First-principles data

Cr3C2N in #189, under biaxial strain of +1.6% in the (0001) plane / GGA-PBE (remark: doubtful) / lattice constant a 4.753 Å / lattice constant c 2.578 Å / density 6.386 g/cm³ / mean distance to the nearest neighbour 2.039 Å / shortest distance from Cr to its first shell of neighbours 2.035 Å / longest distance from Cr to its first shell of neighbours 2.047 Å
KFe2S6 in #227, pressurized to 8 GPa / GGA-PBE (remark: not the ground state) / lattice constant a 10.89 Å / density 3.532 g/cm³ / mean distance to the nearest neighbour 2.298 Å / shortest distance from Fe to its first shell of neighbours 2.211 Å / longest distance from Fe to its first shell of neighbours 2.211 Å / change in volume -13.58 %
CaPbTe2 in #123 / GGA-PBE / lattice constant a 4.594 Å / lattice constant c 6.488 Å / density 6.095 g/cm³ / mean distance to the nearest neighbour 3.244 Å / shortest distance from Pb to its first shell of neighbours 3.244 Å / longest distance from Pb to its first shell of neighbours 3.248 Å
Hf2ZrS6 in #164, +1.5% [1-100] uniaxial strain / PBE+D3(BJ) / lattice constant a 3.655 Å / lattice constant c 17.21 Å / density 5.391 g/cm³ / mean distance to the nearest neighbour 2.547 Å / shortest distance from S to its first shell of neighbours 2.543 Å / longest distance from S to its first shell of neighbours 2.566 Å
AlNbAs2Cl2 in #10, pressurized to 4 GPa / r2SCAN+D3(BJ) / lattice constant a 5.891 Å / lattice constant b 2.972 Å / lattice constant c 6.562 Å / density 4.970 g/cm³ / mean distance to the nearest neighbour 2.510 Å / shortest distance from Al to its first shell of neighbours 2.524 Å
Au3Ag5 in Pm, -1% uniaxial strain along [100] / GGA-PBEsol / lattice constant a 6.787 Å / lattice constant b 2.865 Å / lattice constant c 6.897 Å / density 14.01 g/cm³ / mean distance to the nearest neighbour 2.848 Å / shortest distance from Au to its first shell of neighbours 2.836 Å
NdMn4Co8 in I4/mmm / GGA-PBE / lattice constant a 8.427 Å / lattice constant c 4.549 Å
BN, sheet / GGA-PBE / lattice constant a 2.511 Å / mean distance to the nearest neighbour 1.450 Å / height between the outermost atoms 0.000 Å / shortest distance from B to its first shell of neighbours 1.450 Å / longest distance from B to its first shell of neighbours 1.450 Å
FeVS2Te2, free-standing 2D crystal / GGA-PBEsol / lattice constant a 3.313 Å / lattice constant b 5.574 Å / mean distance to the nearest neighbour 2.368 Å / height between the outermost atoms 3.212 Å
PdNiGe2 in #11, under biaxial strain of -3% in the (010) plane / GGA-PBEsol / lattice constant a 5.355 Å / lattice constant b 3.658 Å / lattice constant c 5.808 Å / density 9.060 g/cm³ / mean distance to the nearest neighbour 2.375 Å / shortest distance from Ge to its first shell of neighbours 2.312 Å
BaCdTe2 in #166, pressurized to 6 GPa / GGA-PBE / lattice constant a 4.515 Å / lattice constant c 21.57 Å / density 6.605 g/cm³ / mean distance to the nearest neighbour 3.096 Å / mean distance from the Te site to its 6 nearest neighbours 3.175 Å
Ga4Al4N7As in Pm, +0.8% uniaxial strain along [100] / GGA-PBE / lattice constant a 5.735 Å / lattice constant b 3.237 Å / lattice constant c 10.95 Å / density 4.639 g/cm³ / mean distance to the nearest neighbour 1.962 Å / shortest distance from N to its first shell of neighbours 1.866 Å